Computed values

V_N near the Si₃N₄/GaN interface on the polar faces of GaN, 1.4 Å into the amorphous Si3N4 from interface 2, the N face, (000-1), of GaN against Si3N4
functional: HSE06
remark: one site in one model; this method missed its lab check
+1/-1 trap level above the GaN valence band edge: 2.75 eV

a Ga dangling bond (backed by three N) with added S near the interface of SiO2 on the polar faces of GaN, 0.7 Å into the GaN from interface 1, the Ga face, (0001), of GaN against SiO2
functional: HISS
remark: one site in one model; a lower structure may be missing; the passivant also bonds to other atoms; the passivant doesn't stay bonded at the defect; the defect moves or rebonds away from this site; its rebonding leaves an atom further out short of a bond; its depth differs with its charge; the same calculation in HSE06 missed its lab check
+5/+1 trap level above the GaN valence band edge: 0.20 eV